Simulation summary

With optB88-vdW, we obtain for neutral interstitial Rh in Zr2TiRh3 (space group Immm) (supercell size: 36 atoms) a mean density of states in a window of roughly ±0.4 eV centred on E_F of 0.629 states/eV per atom. Calculations on Zr replacing Sc (4-fold site) in Sc5Si2Sb (space group Fmmm) (substitution level 1/20) with HSE06 yield a mean density of states in a window of roughly ±0.4 eV centred on E_F of 0.833 states/eV per atom. Calculations on Mg3La2Zn3 (space group R3m) with TM yield a mean density of states in a window of roughly ±0.4 eV centred on E_F of 0.436 states/eV per atom. With PBEsol, we obtain for Ta4Mo4Si4BC11 (space group P3m1) a mean density of states in a window of roughly ±0.4 eV centred on E_F of 0.433 states/eV per atom. With optPBE-vdW, we obtain for ZnAg (space group Fd-3m) a mean density of states in a window of roughly ±0.4 eV centred on E_F of 0.274 states/eV per atom. Calculations on a neutral Ag monovacancy (site 2 of 4) in Ag8Al3 (space group C2/m) (supercell size: 33 atoms) with PBEsol yield a mean density of states in a window of roughly ±0.4 eV centred on E_F of 0.277 states/eV per atom. Calculations on Ti4CoPd (space group P4/mmm) with r2SCAN+rVV10 yield a mean density of states in a window of roughly ±0.4 eV centred on E_F of 0.718 states/eV per atom, a DOS spin polarization near E_F of 5.21 % and a maximum atom-resolved spin moment of 1.226 μB. With PBEsol, we obtain for neutral interstitial N in Sr2Cu4GeAs3 (space group P-4m2) (supercell size: 30 atoms) a mean density of states in a window of roughly ±0.4 eV centred on E_F of 0.304 states/eV per atom. Calculations on Au replacing Pt in Pt2CuAl2 (space group P4/mbm) (substitution level 1/12) with LDA yield a mean density of states in a window of roughly ±0.4 eV centred on E_F of 0.263 states/eV per atom. Calculations on Sb replacing Fe in tetragonal diiron boride (space group I4/mcm) (substitution level 1/16) with r2SCAN yield a mean density of states in a window of roughly ±0.4 eV centred on E_F of 0.502 states/eV per atom, a DOS spin polarization near E_F of -42.35 %, a total magnetic moment per cell of 33.03 μB and a maximum atom-resolved spin moment of 2.577 μB. With PBEsol, we obtain for La substituting for Ti in C15 TiCo2 (space group Fd-3m) (1 in 8) a mean density of states in a window of roughly ±0.4 eV centred on E_F of 1.355 states/eV per atom. Calculations on Mg12Zn2In3Ga (space group P-6) with MVS yield a mean density of states in a window of roughly ±0.4 eV centred on E_F of 0.316 states/eV per atom.